DFT results

monoclinic hafnium(IV) oxide, Zr_Hf–F_O complex, charge 0, spin 1/2, on the O site with 3 Hf at a mean 2.08 Å, about C1 symmetry, nucleus: Zr with 6 O at 2.13 to 2.27 Å and 1 F at 2.22 Å, part of the defect and with the most spin by r2SCAN on HSE06 geometries -> net spin on the atom (in its Voronoi cell) 0.474 electrons